Calculated properties

Calculations on NaCuO$_{2}$ (Cmcm) (temperature: 300) with r²SCAN+U yield a lattice thermal conductivity along c at 300 K by the Boltzmann equation in r2SCAN+U of 16.44 W/(m K).

Calculations on delafossite CuCoO$_{2}$ (R$\bar{3}$m) (temperature: 300) with r²SCAN+U+rVV10 yield a lattice thermal conductivity along c at 300 K by the Boltzmann equation in r2SCAN+U of 123.74 W/(m K).

With r²SCAN+U, we obtain for CsCuO$_{2}$ (Cmcm) (temperature: 300) a lattice thermal conductivity along c at 300 K by the Boltzmann equation in r2SCAN+U of 11.67 W/(m K).

With r²SCAN+U, we obtain for 3R-CuAlO$_{2}$ (temperature: 300, grain: 20) a lattice thermal conductivity along c at 300 K by the Boltzmann equation in r2SCAN+U of 72.97 W/(m K). In experiments on it, the thermal conductivity is 3.5 W/(m K) (delafossite, 298 K).

With r²SCAN+U, we obtain for KPb2MgZnV3O12 (I41/a) (temperature: 300) a lattice thermal conductivity along c at 300 K by the Boltzmann equation in r2SCAN+U of 0.84 W/(m K).

With r²SCAN+U, we obtain for Cu$_{3}$In$_{2}$GaO$_{6}$ (P6$_{3}$/mcm) (temperature: 300, grain: 50) a lattice thermal conductivity along c at 300 K by the Boltzmann equation in r2SCAN+U of 16.27 W/(m K) and a share of the lattice thermal conductivity in r2SCAN+U at 300 K that is left in grains of 50 nm of 38 %.

Calculations on Cs3Cu5O4 (C2/m) (temperature: 300) with r²SCAN+U yield a lattice thermal conductivity along c at 300 K by the Boltzmann equation in r2SCAN+U of 0.49 W/(m K).

Calculations on Cu$_{4}$Mg$_{3}$MoO$_{8}$ (R$\bar{3}$m) (temperature: 300, grain: 50) with r²SCAN+U yield a lattice thermal conductivity along c at 300 K by the Boltzmann equation in r2SCAN+U of 3.67 W/(m K) and a share of the lattice thermal conductivity in r2SCAN+U at 300 K that is left in grains of 50 nm of 88 %.